crystal  symmetry  theory  result
Li4CaYb2As2P2  Immm, no. 71  r²SCAN  mean Bader atomic volume of lithium 3.4 Å³; mean Bader atomic volume of calcium 14.3 Å³; mean Bader atomic volume of ytterbium 16.9 Å³; mean Bader atomic volume of arsenic 38.4 Å³; mean Bader atomic volume of phosphorus 30.5 Å³
YPtP  P6_3/mmc, no. 194  r²SCAN  mean Bader atomic volume of yttrium 14.4 Å³; mean Bader atomic volume of platinum 23.3 Å³; mean Bader atomic volume of phosphorus 19.3 Å³